First-principles data

[r²SCAN+rVV10] clean RuAl(110) surface, surface Ru atom (bonded to 6 Al and 4 Ru, and to F of the adsorbate; level with the adsorbate-free surface's top heavy atom) beside intact adsorbed TiF4, surface coverage 1.00 nm⁻²: distance from Ru to its nearest bonded Al neighbour = 2.55 Å, longest Ru–Al bond length = 2.65 Å, min. Ru-Ru bond distance = 2.95 Å, maximum bond distance r_max(Ru–Ru) = 3.06 Å, d(Ru–F_ads) = 2.18 Å